Formula	Space group	Case	Functional	Remark	Result
tetragonal Pd₃FeCu₂ intermetallic	P4/mmm	-	DFT (LDA)	-	net spin moment 0.61 μ_B/atom
SrSnO3	Imma	+4.5% shear strain between [001] and [100]	DFT-PBEsol	-	lowest zone-center optical phonon frequency (negative if imaginary) 69.03 cm-1; average electronic part of the relative permittivity 4.482; direction-averaged n(0) 2.117
monoclinic HfO2	P21/c	+1% uniaxial strain along [001]	DFT-PBEsol	-	strain energy 0.635 meV per atom; uniaxial stress (+ tensile, − compressive) 2.159 GPa
Rb2AuH5	I4mm	-	DFT (LDA)	doubtful: it includes the strain energy of another functional's geometry	enthalpy of formation -0.28 eV/atom
La2OCl	R-3m	-	HSE03+SOC	-	density of states within about 0.2 eV of the Fermi energy 0.578 states/eV per atom; mean Fermi speed 4.721 10⁵ m/s
tetragonal TiFe₂Cr intermetallic	P4/mmm	-	MS0	doubtful	net spin moment 0.51 μ_B/atom
tetragonal Rb₂SeF₄Br₂	I4/mmm	-	vdW-DF3-opt2	-	second-order elastic constant C33 32.84 GPa; second-order elastic constant C44 1.30 GPa; polycrystalline Poisson's ratio ν (Hill average) 0.404; polycrystalline P-wave velocity 2.542 km s⁻¹; transverse sound velocity vt of the polycrystalline aggregate 1.021 km s⁻¹; Debye temperature from elastic wave velocities 117.1 K
CsZnAs	C2/m	-	DFT-PBEsol	doubtful	CBM effective mass 0.20 m0
Ga5N4As	R3m	-	r²SCAN+SOC	-	enthalpy of formation -0.36 eV/atom
Ga2B2AsP3	Pm	-	DFT-PBEsol	without LO-TO splitting	highest Γ-point phonon frequency 712 cm-1
orthorhombic Pb₂Ge₃C	Imm2	at the lattice parameters of Sn₂Ge₃C	DFT-r2SCAN	-	lowest zone-center optical phonon frequency (negative if imaginary) 11.91 cm-1
CsKH2I4	I422	-	DFT (LDA)	-	cell volume per atom 34.4 Å³ per atom
rhombohedral potassium hexafluorotantalate (KTaF₆)	R3̄	-	DSH	-	theoretical Eg (direct) 13.98 eV
hexagonal iridium boride (IrB₃)	P6̄m2	-	DFT-PBEsol	-	cell volume per atom 8.4 Å³ per atom
rhombohedral CsScSeTe	R3m	-	DFT-HSE06	-	theoretical energy gap 1.63 eV
hexagonal Zr₃Ag₃Cu₂ intermetallic	P6̄2m	-	DFT-PBEsol	-	enthalpy of formation -0.08 eV/atom